crystal, symmetry, method, remark, energy of formation [eV/atom]
BaAlP2O8, P-3m1, r²SCAN, -, -2.74
LiSnAs, R-3m, SevenNet-0 (machine-learned potential), -, -0.40
Rb2Li2ZnCdSe4, C222, vdW-DF-C09, -, -1.14
WRu2Ir, Cmcm, SCAN+rVV10, -, -0.29
PdNi2Sn4, C2/m, DFT-LDA, doubtful: it includes the strain energy of another functional's geometry, -0.29
MgAg2GeS4, Pmn21, HSE, doubtful: it includes the strain energy of another functional's geometry, -0.63
BaCaB4F16, C2/m, rev-vdW-DF2, -, -3.26
Au3Cu2In, Cmmm, MACE-MPA-0 (machine-learned potential), -, -0.07
Sr3IrC3P2N, Pm, r²SCAN, -, -0.52
BeHg2ZnSeTe3, Pm, r²SCAN, -, -0.39
TiNi3Si4, Pmc21, HSE, -, -0.49
Zr3TiN4H4, I4mm, MS0, doubtful: it includes the strain energy of another functional's geometry, -0.99